Simulation summary

* NbCrBa2O6 [#166], temperature: 300: Boltzmann equation in r²SCAN average frequency-normalised phonon broadening at 300 K at the r2SCAN level 2.0 %, Wigner coherence term as a fraction of the total lattice thermal conductivity at 300 K (r2SCAN, Boltzmann transport) 11.17 %
* Sr2TaN3 [C2/c]: r2SCAN E_form -1.36 eV atom⁻¹
* Ba2RhPd [P63/mmc]: rev-vdW-DF2 computed band gap E_g 0.00 eV
* (0001) Cu6Li surface [#148]: r2SCAN surface energy γ 1.38 J m⁻²
* Ba8AuBi5 [I-4], (301) surface: r²SCAN+rVV10 surface energy γ 0.63 J m⁻²
* anti-CdI2-type Ti2O [P-3m1]: r2SCAN product λ⟨ω²⟩ of EPC constant and mean square phonon frequency in r2SCAN, with any SOC correction 338 meV², ω_ln 33.2 meV
* TlNiCe [#189], element: Ni: PBEsol, harmonic DFT-PBEsol per-axis ⟨u²⟩^(1/2) of Ni at T = 298 K 0.111 Å
* Co6YP4 [#187]: r2SCAN ρ 7.30 g/cc, decomposition energy ΔE_d (compound minus competing phases) 33 meV per atom, cohesive energy 4.87 eV atom⁻¹, N(E_F) 0.31 per eV per atom
* (112) CuYAs2 surface [#129]: r2SCAN surface energy γ 0.98 J m⁻²
* KCrO2 [R-3m]: r²SCAN+U with the gap of HSE06, with independent particles extinction coefficient κ of the film at a wavelength of 193 nm 0.52, n (film, λ = 193 nm) 2.66
* CaFe2O4-type La2BaO4: r²SCAN's bands fitted to HSE06's (with spin-orbit coupling) input bandgap (HSE06+SOC) 4.50 eV
* Bi2Ti3 [#129]: r2SCAN ρ 7.84 g/cc, decomposition energy ΔE_d (compound minus competing phases) 194 meV per atom, cohesive energy 3.78 eV atom⁻¹, N(E_F) 0.40 per eV per atom
* RuCoBaP2 [#119]: r2SCAN minimum over directions of the phonon-limited resistivity ρ at 300 K (r2SCAN, with SOC correction if any) 18.04 μΩ·cm
* Cu2Ti3O [#213]: r²SCAN+rVV10 ρ 6.38 g/cc, decomposition energy ΔE_d (compound minus competing phases) 38 meV per atom, cohesive energy 5.36 eV atom⁻¹, N(E_F) 0.68 per eV per atom
* Sc2SO6 [#19]: r2SCAN modulus of elasticity in shear 96 GPa, Young's modulus 246 GPa
* Ga2InSb3 [#9]: r2SCAN computed E_P at the smallest direct gap 17.57 eV
* Ac3SnSe2 [C2/c]: r²SCAN+rVV10 a* − b* 0.8
* SnZnLu [#194]: isotropic Eliashberg theory in r²SCAN T_c (iso. Eliashberg, r2SCAN) 0.0 K
* YSI [Pmmn], element: S, hole: whole: r²SCAN, with a whole hole S K-edge energy at the first inflection point (full core hole) 2470.6 eV, S K-edge first-peak energy with a full core hole 2473.8 eV, absorption cross-section at the first S K-edge peak with a full core hole 0.126 Mb, position of the sulfur K-edge absorption maximum in the full core-hole (FCH) approximation 2475.9 eV
* ZnInAsTe [Pmn21]: HSE06 computed band gap E_g 1.24 eV
* InLa3Te6 [#36]: r²SCAN+rVV10 ε(0) 14.4
* CoFe8 [#139]: r2SCAN computed band gap E_g 0.00 eV
* Zn3Ga2O6 [R3m]: Boltzmann equation in r²SCAN Wigner coherence term as a fraction of the total lattice thermal conductivity at 300 K (r2SCAN, Boltzmann transport) 3.00 %, ratio of largest to smallest principal lattice thermal conductivity at 300 K from the phonon Boltzmann equation at the r²SCAN level 1.18, lattice contribution to the thermal conductivity along the least conducting axis at 300 K, calculated by solving the BTE with the r²SCAN functional 9.31 W/(m K), r2SCAN BTE mode-averaged phonon linewidth normalized by frequency at 300 K 2.80 %, orientation-averaged phonon thermal conductivity at 300 K from r²SCAN Boltzmann transport calculations 10.44 W/(m K), mean phonon thermal conductivity κ_ph at 300 K and 20 nm grain size calculated with the r2SCAN functional 4.42 W/(m K)
* VNb2C2 [#160]: r2SCAN E_form -0.58 eV atom⁻¹